1. t-ZrO2(100) slab, thickness t = 3.6 Å: DFT-PBEsol specific surface energy 0.9 J/m²; vs measured: ZrO2 (tetragonal, P42/nmc): mean surface energy = 0.9 J/m² (nanostructure, surface enthalpy, nanocrystalline samples, area from XRD crystallite size, oxide melt solution calorimetry)
2. MnCoPtNi (Imma, #74): DFT-PBEsol theoretical energy gap 0.0 eV
3. Hf2SnS6 (C2/m, #12): DFT-r2SCAN hole conductivity effective mass (directional harmonic mean) 0.930 mₑ
4. SiGe3 (Imm2, #44): DFT-PBEsol unit-cell parameter a 3.960 Å, unit cell dimension b 13.06 Å, c-axis lattice parameter 6.848 Å, volumetric mass density 4.612 g/cc, mean nearest-neighbour distance 2.406 Å, shortest distance between non-H atoms 2.398 Å
5. InGa3P3Sb (P1, #1): DFT (LDA) (remark: doubtful: the gap is so narrow that the bands may be inverted) hole conductivity effective mass (directional harmonic mean) 0.090 mₑ
6. WMoCuAl5 (P4/mmm, #123), V_Cu[0] center, calculated in a cell of 32 atoms: DFT (LDA) density of states N(E) averaged over approximately E_F ± 0.4 eV 0.199 states/eV per atom
7. fcc La: DFT-r2SCAN unit-cell parameter a 5.295 Å, volumetric mass density 6.213 g/cc, mean nearest-neighbour distance 3.744 Å, mean La–neighbor distance (12 nearest neighbors) 3.744 Å; vs measured: a = 5.305 Å (cubic), density = 6.15 g/cm³ (fcc, 293 K)
8. AuCoAs2(10-10) slab (P-3m1, #164), thickness t = 13.3 Å: DFT-PBE specific surface energy 0.5 J/m²
9. LaYGeI2 (R3m, #160): PBE+D3(BJ) cell volume per atom 34 Å³ per atom
10. La3Al11 (C2/m, #12), Y_La center (site 2 of 2), 1 of 6 replaced: DFT-r2SCAN (remark: doubtful: it includes the strain energy of another functional's geometry) ΔE_sub 0.2 eV
11. rock-salt TiN: PW91 (remark: doubtful: it includes the strain energy of another functional's geometry) formation energy from the elements -2.0 eV per atom; vs measured: formation enthalpy = -338 kJ/mol (fcc)
12. rutile SnO2(110) slab (P42/mnm, #136), thickness t = 13.5 Å: DFT (LDA) theoretical lowest direct bandgap 0.723 eV; vs measured: bulk SnO2 (tetragonal, P42/mnm): band gap = 3.6 eV